With r2SCAN+rVV10, we obtain for decohesion between adjacent (0001) planes in hexagonal BN (P6₃/mmc) (layered hexagonal structure) (remark: this method missed its lab check; leaves out plastic flow and lattice trapping) a Griffith mode-I fracture toughness of 0.11 MPa m^0.5.
Calculations on the Ti + Mn system (two neutral atoms in free space) (most stable electronic state found) with scalar-relativistic r2SCAN yield a highest occupied orbital energy (0.5 Å apart) of -3.78 eV, a highest occupied orbital energy (0.6 Å apart) of -3.63 eV, a highest occupied orbital energy (0.7 Å apart) of -3.49 eV, a highest occupied orbital energy (0.8 Å apart) of -3.22 eV, a highest occupied orbital energy (0.9 Å apart) of -3.13 eV and a highest occupied orbital energy (1 Å apart) of -3.08 eV.
With HSE06, we obtain for interstitial Li in wurtzite BeO (P63mc) (charge +1) an on-site force constant of Li (softest direction) of 9.9 eV/Å², an on-site force constant of Li (intermediate direction) of 14.7 eV/Å² and an on-site force constant of Li (stiffest direction) of 14.7 eV/Å².
With HSE06 + Boltzmann transport with a constant mean free path, we obtain for Heusler ScNi₂Sn (Fm3̄m) (r2SCAN-relaxed structure) (remark: the same calculation in r2SCAN missed its lab check) an ordinary weak-field Hall coefficient at 295 K (negative if electron-like) of 3.55 ×10⁻¹⁰ m³/C.
With r2SCAN ΔSCF on r2SCAN+rVV10 geometries, we obtain for an O atom (in OH; bonded to H, and to Si of the surface; donating an H bond to N) of reacted atomic O (turned into OH (with H from the slab, on Si)) on β-Si3N4(0001) with 6.0 Si-H and 6.0 NH per nm² (coverage 0.67 × 10¹⁴ cm⁻²) (remark: not checked against measurements; other products may be lower) a core-level O 1s binding-energy shift (relative to O bonded to 2 H in gaseous H2O) of -3.41 eV, an initial-state part of the O 1s shift (relative to O bonded to 2 H in gaseous H2O) of -0.69 eV and a final-state (screening) part of the O 1s shift (relative to O bonded to 2 H in gaseous H2O) of -2.72 eV.
Calculations on gaseous Ni(tmeda)(acac)2 (from the crystal with space group Pc, 2 formula units per primitive cell) with rev-vdW-DF2 yield a dipole moment of 2.55 D, a mean Ni-O bond length of 2.016 Å and a mean Ni-N bond length of 2.180 Å.
With HSE06, we obtain for wurtzite-type GaN with indium substituted on 41.7% of the cation sites (stress-free, Ga₂₈In₂₀N₄₈ SQS supercell, one configuration) (remark: not checked against measurements) a longitudinal sound speed along c at open circuit of 7.04 km/s.
With ωB97M-V//ωB97X-D3(BJ), we obtain for the gas-phase dissociative electron attachment e⁻ + Ga(SiCl3)Cl2 → GaCl2⁻ + SiCl3 (remark: not checked against measurements) a thermochemical threshold energy at 0 K of -0.25 eV.
Calculations on the etch step (*O)3Si(CH3) + HCl(g) → (*O)2SiCl(CH3) + *OH (HCl breaking the Si-O back bond) on amorphous SiO₂ surface bearing 4.1 Si-CH₃ groups per square nanometer (Si center with bond distances of 1.61, 1.64 and 1.66 Å to O and 1.84 Å to C before reaction, 1.66 Å bond cleaved, 1.45 nm² simulation cell) with HSE06-D3(BJ)//r2SCAN+rVV10 (remark: one patch of a glass that a learned potential made; one site of one small amorphous model) yield a computed gap of the thin slab with its surface states (before the step) of 6.96 eV, a highest occupied level of the slab (before the step, relative to vacuum) of -7.94 eV, a lowest unoccupied level of the slab (before the step, relative to vacuum) of -0.98 eV and a computed gap of the thin slab with its surface states (at the transition state) of 6.31 eV.
Calculations on the removal of one surface atom as SiBr(g) on bare buckled-dimer Si(100), p(2×2) cell, following bromine adsorption to 1.7 × 10¹⁴ cm⁻² (surface area of 1.18 nm² per cell) with RPBE//r2SCAN+rVV10 (remark: not checked against measurements; an upper bound) yield a removal energy (at the easiest site found, with any ligands taken from the surface) of 4.95 eV.
With HSE06 on r2SCAN+rVV10 geometries, we obtain for a substrate-free ZrO₂ film 8 cation layers thick, cut parallel to the (1̄01) plane of the monoclinic P21/c crystal (each face with 1 extra O in peroxide form per 35 Å² surface cell) (remark: not checked against measurements) a surface energy (mean of both faces, relative to the crystal and free O2 at 0 K) of 1.5 J/m2, an energy relative to the bulk monoclinic (P21/c) phase and free O2 at 0 K of 402.4 meV per cation, an energy change from the bare film (per O added as a peroxide, taking up O2, negative if favorable) of 0.201 eV, a magnitude of the difference between its faces' vacuum levels of 1.23 eV and a change in ionisation energy from the bare film (from the bulk band edge, mean of both faces) of 1.05 eV.
With rev-vdW-DF2 with spin-orbit coupling, we obtain for AbA BcB CaC AbA BcB CaC AbA BcB-stacked 8-layer MoSe₂ (stacking notation starts at the bottom, capitals mark anions) (remark: not checked against measurements) a mean electrostatic potential at layer 8's atoms minus layer 7's (from the bottom) of -63.7 mV.
Calculations on B1 TiC with optB88-vdW//rev-vdW-DF2 (remark: not checked against measurements) yield a harmonic enthalpy of formation at 298 K of -0.961 eV/atom.
With ωB97M-V//ωB97X-D3(BJ), we obtain for the reaction TaClBr₃⁺(g) → TaClBr₂(g) + Br⁺(g) (remark: not checked against measurements; a ground state's spin is unsure) a dissociation energy at 0 K of 8.30 eV.
With TASK on r2SCAN geometries, we obtain for β-Ga₂O₃:W (C2/m, [W] = 6.3×10²⁰ cm⁻³, on 1.67% of Ga sites) (charge-neutral periodic doping, site bonded to 6 oxygen atoms, cell fixed to the undoped r2SCAN lattice, dopant site symmetry m, no spin-orbit interaction) (remark: not checked against measurements) a computed mean energy of the lowest majority-spin impurity band in the gap (above the valence band edge) of 3.41 eV, a computed bottom of the lowest majority-spin impurity band in the gap (above the valence band edge) of 3.41 eV, a computed top of the lowest majority-spin impurity band in the gap (above the valence band edge) of 3.42 eV, a filling of the lowest majority-spin impurity band in the gap of 100 %, a share on W of the lowest majority-spin impurity band in the gap of 81 % and a share on W's neighbors of the lowest majority-spin impurity band in the gap of 9 %.
With ωB97M-V without VV10//ωB97X-D3(BJ), we obtain for gaseous GaCl2(OiPr) (name: dichloro(isopropoxo)gallium) (remark: not checked against measurements) a mean static electronic polarizability of 14.3 Å³.